Relaxed structures from a DFT study of SiMe3(NHSiMe3) adsorbed on hydroxylated hexagonal La2O3(0001), with 10.0 OH per nm²

They can include metastable forms and reference structures, such as a clean host or a free molecule. Learned potentials proposed many of the starting structures, and made any amorphous part.

A slab (C6H31La36NO60Si2), relaxed in r2SCAN+rVV10 with the first 45 atoms held:
136
Lattice="11.7859 0 0 -5.893 10.2069 0 0 0 36" pbc="T T F"
O 1.963 1.134 5
O 5.891 1.134 5
O 9.82 1.134 5
O -0.001 4.536 5
O 3.927 4.536 5
O 7.856 4.536 5
O -1.966 7.938 5
O 1.963 7.938 5
O 5.891 7.938 5
La -0.001 2.267 5.603
La 3.928 2.267 5.603
La 7.856 2.267 5.603
La -1.965 5.67 5.603
La 1.963 5.67 5.603
La 5.892 5.67 5.603
La -3.93 9.072 5.603
La -0.001 9.072 5.603
La 3.928 9.072 5.603
O 3.926 0 7.106
O 7.855 0 7.106
O 11.784 0 7.106
O 1.962 3.402 7.106
O 5.891 3.402 7.106
O 9.82 3.402 7.106
O -0.002 6.805 7.106
O 3.926 6.805 7.106
O 7.855 6.805 7.106
La 1.96 1.131 8.585
La 5.888 1.131 8.585
La 9.817 1.131 8.585
La -0.005 4.533 8.585
La 3.924 4.533 8.585
La 7.853 4.533 8.585
La -1.969 7.936 8.585
La 1.96 7.936 8.585
La 5.888 7.936 8.585
O -0.004 2.265 9.241
O 3.924 2.265 9.241
O 7.853 2.265 9.241
O -1.968 5.668 9.241
O 1.96 5.668 9.241
O 5.889 5.668 9.241
O -3.933 9.07 9.241
O -0.004 9.07 9.241
O 3.924 9.07 9.241
O 5.872 1.062 11.012
O 1.885 1.153 11.04
O 9.894 1.19 11.041
O 5.889 7.93 10.958
O 3.968 4.567 11.108
O 7.778 4.562 11.084
O -1.894 7.867 11.108
O 1.944 7.922 11.137
O -0.006 4.55 11.248
La 3.891 2.222 11.681
La 7.85 2.213 11.701
La 2.037 5.65 11.747
La 5.884 5.775 11.732
La -3.938 9.046 11.712
La -0.003 9.091 11.668
La 3.994 9.122 11.738
La -0.001 2.254 11.8
La -2.067 5.627 11.752
O 5.811 2.786 13.236
O -5.664 9.874 13.222
O 3.651 0.107 13.349
O 2.408 3.17 13.324
O -4.011 7.072 13.275
O 4.065 7.307 13.288
O 8.162 0.261 13.399
O 9.178 3.255 13.361
H 5.865 3.665 13.693
O 0.051 8.727 14.012
O -1.603 5.845 14.124
O 1.741 5.84 14.104
O 5.833 5.197 14.255
O -0.112 2.337 14.452
La 1.855 1.123 14.582
La 5.91 7.778 14.722
La 5.824 0.813 14.809
La 8.07 4.753 14.806
La 9.563 1.45 14.937
La 3.658 4.557 14.877
La -1.946 7.987 14.934
La 2.13 8.037 14.855
La 0.043 4.615 15.159
O 3.888 2.203 15.722
O 7.307 2.571 15.75
O 4.425 9.475 15.714
O -4.052 9.294 15.839
O 3.922 6.698 16.167
O 0.124 6.907 16.282
O 1.742 10.001 16.338
O -1.946 3.69 16.387
O -3.828 6.658 16.351
H -4.027 8.735 16.624
H 4.014 9.346 16.577
O -1.141 9.671 16.562
H 3.737 2.146 16.682
H 7.435 2.362 16.682
O 1.994 4.296 16.731
H -1.872 10.112 17.006
H 3.97 6.739 17.125
H -0.008 7.376 17.112
H 1.122 9.848 17.062
H 5.613 3.796 17.231
H 1.905 5.15 17.175
H 0.698 0.564 17.28
H -2.107 3.712 17.334
H 7.967 6.452 17.291
H 0.239 2.271 17.52
C 0.436 1.321 18.026
H 2.693 3.204 18.026
C 5.397 4.164 18.24
H 4.736 5.029 18.154
H 5.752 0.856 18.327
H -0.499 0.995 18.491
N 3.075 2.45 18.629
H 6.34 4.512 18.672
H -2.948 9.553 19.077
C 5.738 1.331 19.311
Si 1.773 1.533 19.319
Si 4.625 2.832 19.31
H 6.762 1.606 19.582
C -3.483 10.071 19.878
H 5.405 0.573 20.025
H -4.311 9.435 20.199
H 0.624 3.392 20.488
H -2.798 10.16 20.725
C 0.995 2.407 20.785
C 4.512 3.473 21.068
H 3.849 4.338 21.141
H 0.148 1.839 21.179
H 5.497 3.773 21.434
H 1.705 2.556 21.601
H 4.133 2.708 21.75

A slab (C6H31La36NO60Si2), relaxed in r2SCAN+rVV10 with the first 45 atoms held:
136
Lattice="11.7859 0 0 -5.893 10.2069 0 0 0 36" pbc="T T F"
O 1.963 1.134 5
O 5.891 1.134 5
O 9.82 1.134 5
O -0.001 4.536 5
O 3.927 4.536 5
O 7.856 4.536 5
O -1.966 7.938 5
O 1.963 7.938 5
O 5.891 7.938 5
La -0.001 2.267 5.603
La 3.928 2.267 5.603
La 7.856 2.267 5.603
La -1.965 5.67 5.603
La 1.963 5.67 5.603
La 5.892 5.67 5.603
La -3.93 9.072 5.603
La -0.001 9.072 5.603
La 3.928 9.072 5.603
O 3.926 0 7.106
O 7.855 0 7.106
O 11.784 0 7.106
O 1.962 3.402 7.106
O 5.891 3.402 7.106
O 9.82 3.402 7.106
O -0.002 6.805 7.106
O 3.926 6.805 7.106
O 7.855 6.805 7.106
La 1.96 1.131 8.585
La 5.888 1.131 8.585
La 9.817 1.131 8.585
La -0.005 4.533 8.585
La 3.924 4.533 8.585
La 7.853 4.533 8.585
La -1.969 7.936 8.585
La 1.96 7.936 8.585
La 5.888 7.936 8.585
O -0.004 2.265 9.241
O 3.924 2.265 9.241
O 7.853 2.265 9.241
O -1.968 5.668 9.241
O 1.96 5.668 9.241
O 5.889 5.668 9.241
O -3.933 9.07 9.241
O -0.004 9.07 9.241
O 3.924 9.07 9.241
O 5.882 1.046 11.01
O 1.89 1.16 11.039
O 9.889 1.173 11.044
O 5.885 7.933 10.962
O 3.976 4.566 11.101
O 7.783 4.574 11.082
O -1.921 7.887 11.126
O 1.935 7.904 11.132
O 0.001 4.562 11.241
La 3.909 2.21 11.679
La 7.855 2.221 11.679
La -2.057 5.63 11.746
La 5.885 5.779 11.731
La -3.974 9.082 11.75
La -0.002 9.073 11.662
La -0.002 2.252 11.795
La 2.045 5.644 11.75
La 3.987 9.106 11.75
O 5.864 2.776 13.207
O 5.97 9.873 13.229
O 2.502 3.187 13.322
O 9.229 3.262 13.304
O -4.048 7.155 13.307
O 4.042 7.239 13.307
O 3.621 0.15 13.418
O 8.138 0.249 13.409
H 5.884 3.645 13.683
O 0.032 8.694 14.007
O 1.712 5.813 14.136
O -1.665 5.867 14.121
O 5.862 5.186 14.246
O -0.058 2.375 14.338
La 1.958 1.318 14.733
La 5.889 7.8 14.734
La 5.912 0.788 14.774
La 9.683 1.426 14.806
La 3.681 4.605 14.841
La 8.083 4.72 14.804
La -2.017 8.027 14.911
La 2.085 7.996 14.906
La -0.011 4.648 15.189
O 4.169 2.278 15.693
O 7.478 2.463 15.681
O 4.242 9.393 15.727
O -4.13 9.378 15.854
O 3.892 6.6 16.253
O 7.913 6.662 16.308
O 0.059 6.905 16.279
O 1.863 3.6 16.393
O -1.923 3.679 16.378
O 1.586 9.836 16.521
H 7.665 2.29 16.612
H 3.847 9.278 16.599
O -1.188 9.685 16.562
H 4.136 2.263 16.655
H -4.102 8.893 16.685
H 0.762 9.618 16.989
H -1.935 10.097 17.004
H -0.233 0.461 17.071
H -0.037 7.304 17.148
H 9.546 3.33 17.219
H 3.878 6.651 17.212
H 2.02 3.475 17.332
H 7.982 6.513 17.256
H -0.131 2.191 17.485
H 5.909 2.987 17.736
H 8.29 0.757 17.907
C -0.158 1.177 17.894
H 5.601 1.294 18.159
H 0.804 0.991 18.386
N 8.697 1.461 18.552
C 5.86 2.277 18.566
H 3.939 8.759 18.817
H 8.249 4.508 19.009
Si 10.261 0.971 19.155
H 5.053 2.592 19.236
Si 7.464 2.218 19.527
C 4.295 9.371 19.651
C 7.954 3.981 19.923
H 5.275 8.99 19.948
H -0.858 3.064 20.306
H 7.105 4.516 20.355
H 3.603 9.216 20.483
C -1.026 2.03 20.615
H 8.782 4.054 20.628
H 6.729 0.273 20.862
H -0.077 1.651 21.006
C 7.112 1.268 21.104
H 10.047 2.035 21.439
H 7.993 1.136 21.734
H 6.352 1.777 21.704

A slab (C6H31La36NO60Si2), relaxed in r2SCAN+rVV10 with the first 45 atoms held:
136
Lattice="11.7859 0 0 -5.893 10.2069 0 0 0 36" pbc="T T F"
O 1.963 1.134 5
O 5.891 1.134 5
O 9.82 1.134 5
O -0.001 4.536 5
O 3.927 4.536 5
O 7.856 4.536 5
O -1.966 7.938 5
O 1.963 7.938 5
O 5.891 7.938 5
La -0.001 2.267 5.603
La 3.928 2.267 5.603
La 7.856 2.267 5.603
La -1.965 5.67 5.603
La 1.963 5.67 5.603
La 5.892 5.67 5.603
La -3.93 9.072 5.603
La -0.001 9.072 5.603
La 3.928 9.072 5.603
O 3.926 0 7.106
O 7.855 0 7.106
O 11.784 0 7.106
O 1.962 3.402 7.106
O 5.891 3.402 7.106
O 9.82 3.402 7.106
O -0.002 6.805 7.106
O 3.926 6.805 7.106
O 7.855 6.805 7.106
La 1.96 1.131 8.585
La 5.888 1.131 8.585
La 9.817 1.131 8.585
La -0.005 4.533 8.585
La 3.924 4.533 8.585
La 7.853 4.533 8.585
La -1.969 7.936 8.585
La 1.96 7.936 8.585
La 5.888 7.936 8.585
O -0.004 2.265 9.241
O 3.924 2.265 9.241
O 7.853 2.265 9.241
O -1.968 5.668 9.241
O 1.96 5.668 9.241
O 5.889 5.668 9.241
O -3.933 9.07 9.241
O -0.004 9.07 9.241
O 3.924 9.07 9.241
O 5.88 1.047 11.008
O 1.891 1.159 11.04
O 9.889 1.175 11.043
O 5.884 7.937 10.961
O 3.976 4.564 11.105
O 7.779 4.572 11.083
O -1.918 7.885 11.125
O 1.936 7.907 11.135
O 0.003 4.561 11.243
La 3.908 2.209 11.679
La 7.852 2.219 11.682
La -2.058 5.628 11.741
La 2.046 5.644 11.749
La 5.885 5.784 11.732
La -3.97 9.078 11.746
La -0.003 9.075 11.665
La 3.987 9.11 11.749
La -0.001 2.251 11.796
O 5.853 2.762 13.225
O 5.996 9.882 13.235
O 2.492 3.176 13.324
O 9.223 3.26 13.305
O -4.049 7.144 13.301
O 4.046 7.255 13.304
O 3.626 0.131 13.416
O 8.137 0.261 13.408
H 5.885 3.64 13.684
O 0.047 8.696 14.011
O 1.732 5.803 14.135
O -1.655 5.868 14.109
O 5.856 5.182 14.234
O -0.069 2.372 14.348
La 1.941 1.288 14.713
La 5.889 7.8 14.743
La 5.917 0.781 14.793
La 9.669 1.426 14.82
La 3.689 4.578 14.846
La 8.083 4.726 14.791
La -2.014 8.025 14.903
La 2.098 7.986 14.901
La -0.003 4.647 15.177
O 4.157 2.247 15.726
O 7.456 2.487 15.706
O 4.251 9.391 15.733
O -4.126 9.37 15.852
O 3.909 6.581 16.236
O 7.926 6.666 16.296
O 0.091 6.885 16.283
O 1.879 3.58 16.412
O -1.915 3.685 16.359
O 1.666 9.87 16.516
H 3.897 2.319 16.649
H 7.654 2.291 16.629
H 3.752 9.352 16.56
O -1.134 9.626 16.561
H -4.075 8.899 16.689
H 0.854 9.669 17.01
H -0.044 7.357 17.11
H -1.786 10.113 17.071
H -0.109 1.95 17.179
H 9.497 3.381 17.194
H 7.981 6.482 17.238
H 3.894 6.69 17.191
H 11.418 0.209 17.408
H 1.881 3.569 17.372
H 5.693 1.934 17.784
C -0.165 1.149 17.926
H 7.17 4.44 17.992
H 8.443 0.869 18.069
H 0.829 1.061 18.378
N 8.755 1.668 18.638
C 5.824 1.752 18.853
H 5.755 0.675 19.014
C 7.446 4.298 19.041
H -0.905 4.001 19.118
H 8.425 4.757 19.197
Si 10.386 1.575 19.26
H 4.99 2.229 19.378
Si 7.436 2.468 19.458
H 6.717 4.843 19.648
C -0.924 3.261 19.924
H 4.335 9.511 20.241
H 0.083 3.209 20.347
C 10.528 0.288 20.613
H -1.583 3.634 20.709
H 11.557 0.205 20.973
C 7.506 2.258 21.318
H 9.893 0.522 21.469
H 7.425 1.203 21.591
H 8.421 2.647 21.768
H 6.667 2.784 21.78

A slab (C6H31La36NO60Si2), relaxed in r2SCAN+rVV10 with the first 45 atoms held:
136
Lattice="11.7859 0 0 -5.893 10.2069 0 0 0 36" pbc="T T F"
O 1.963 1.134 5
O 5.891 1.134 5
O 9.82 1.134 5
O -0.001 4.536 5
O 3.927 4.536 5
O 7.856 4.536 5
O -1.966 7.938 5
O 1.963 7.938 5
O 5.891 7.938 5
La -0.001 2.267 5.603
La 3.928 2.267 5.603
La 7.856 2.267 5.603
La -1.965 5.67 5.603
La 1.963 5.67 5.603
La 5.892 5.67 5.603
La -3.93 9.072 5.603
La -0.001 9.072 5.603
La 3.928 9.072 5.603
O 3.926 0 7.106
O 7.855 0 7.106
O 11.784 0 7.106
O 1.962 3.402 7.106
O 5.891 3.402 7.106
O 9.82 3.402 7.106
O -0.002 6.805 7.106
O 3.926 6.805 7.106
O 7.855 6.805 7.106
La 1.96 1.131 8.585
La 5.888 1.131 8.585
La 9.817 1.131 8.585
La -0.005 4.533 8.585
La 3.924 4.533 8.585
La 7.853 4.533 8.585
La -1.969 7.936 8.585
La 1.96 7.936 8.585
La 5.888 7.936 8.585
O -0.004 2.265 9.241
O 3.924 2.265 9.241
O 7.853 2.265 9.241
O -1.968 5.668 9.241
O 1.96 5.668 9.241
O 5.889 5.668 9.241
O -3.933 9.07 9.241
O -0.004 9.07 9.241
O 3.924 9.07 9.241
O 5.883 1.048 11.009
O 1.888 1.154 11.038
O 9.888 1.181 11.047
O 5.886 7.934 10.966
O 3.972 4.575 11.107
O 7.781 4.575 11.077
O -1.912 7.876 11.123
O 1.944 7.905 11.131
O -0.005 4.563 11.244
La 3.906 2.212 11.67
La 7.85 2.224 11.688
La 5.888 5.779 11.734
La -3.957 9.071 11.744
La 0.002 9.073 11.661
La 3.986 9.114 11.748
La 0 2.256 11.789
La -2.065 5.63 11.757
La 2.036 5.641 11.753
O 5.832 2.784 13.203
O 6.043 9.867 13.249
O 2.462 3.185 13.29
O 9.159 3.273 13.347
O -4.029 7.137 13.313
O 4.047 7.297 13.33
O 3.643 0.136 13.393
O 8.149 0.247 13.403
H 5.885 3.652 13.678
O 0.051 8.666 13.995
O -1.649 5.849 14.134
O 5.852 5.195 14.239
O 1.735 5.804 14.151
O -0.118 2.369 14.328
La 1.907 1.289 14.66
La 5.899 7.826 14.739
La 5.882 0.781 14.762
La 3.68 4.568 14.843
La 8.068 4.743 14.828
La 9.618 1.429 14.864
La -1.979 8.008 14.918
La 2.109 7.998 14.908
La 0.008 4.623 15.196
O 4.134 2.249 15.69
O 7.405 2.503 15.691
O 4.342 9.447 15.797
O -4.059 9.41 15.884
O 3.9 6.59 16.236
O -3.862 6.693 16.338
O 0.055 6.9 16.291
O 1.842 3.542 16.362
O -1.92 3.636 16.404
O 1.637 9.914 16.408
H 3.966 2.157 16.636
H 7.487 2.288 16.626
H 3.877 9.38 16.64
O -1.198 9.722 16.579
H -4.088 8.859 16.673
H -2.074 10.084 16.754
H 0.927 9.764 17.046
H 2.144 3.179 17.199
H 3.911 6.678 17.192
H -0.025 7.304 17.16
H 9.64 3.589 17.337
H 7.982 6.573 17.29
H 0.59 0.734 17.421
H 5.602 3.563 17.455
H 0.343 2.287 18.242
C 0.521 1.22 18.4
H 2.824 4.869 18.371
H 4.136 1.065 18.483
C 5.784 3.459 18.528
H -2.921 8.967 18.52
H 6.483 2.625 18.661
H -0.362 0.805 18.896
N 3.462 1.719 18.882
H 6.287 4.365 18.878
Si 2.033 0.876 19.448
C 3.059 4.6 19.404
C -3.475 9.25 19.42
Si 4.232 3.15 19.525
H -4.392 8.655 19.462
H 2.11 4.397 19.908
H 3.498 5.476 19.891
H -2.856 8.971 20.276
C 1.618 1.381 21.203
H 1.443 2.455 21.306
C 4.762 2.96 21.312
H 0.702 0.874 21.519
H 5.338 2.042 21.457
H 5.4 3.799 21.606
H 2.41 1.102 21.901
H 3.916 2.936 22
